Computed values

We ran DFT-PBEsol on the (101) surface of Ni2B (space group I4/mcm) (6.4 Å film) and found that its N(E) within ~0.2 eV of E_F is 0.646 states/eV per atom.

When a sheet of CdFeBr4 (space group C2/m) (2 layers) is calculated with DFT (LDA), the N(E) within ~0.2 eV of E_F is 1.086 states/eV per atom, the spin polarization near the Fermi level is -100 % and the largest on-site spin moment is 3.357 Bohr magnetons.